{"compound": "wurtzite GaN", "system": "iron-phosphorus pair (FeGa–PN), charge 0, spin 5/2, about C3v symmetry, nucleus: Ga with 4 N at 1.96 to 1.97 Å, 5.54 Å from the atom with the most spin", "method": "DD-PBE0 on HSE06 geometries", "remark": "the isotropic part lacks core polarization", "isotropic ⁶⁹Ga hyperfine coupling a [MHz]": -2.63, "axial ⁶⁹Ga hyperfine coupling b (A∥ = a + 2b) [MHz]": 0.14}
{"compound": "zinc-blende GaP", "space_group": "F-43m", "system": "oxygen-zinc pair (OP–ZnGa), charge -1, spin 1/2, about Cs symmetry, nucleus: Ga with 3 P at 2.38 to 2.39 Å, with the most spin", "method": "DD-PBE0 on HSE06 geometries", "remark": "this charge is never the stable one; the isotropic part lacks core polarization", "isotropic ⁶⁹Ga hyperfine coupling a [MHz]": 1986, "axial ⁶⁹Ga hyperfine coupling b (A∥ = a + 2b) [MHz]": 67.5}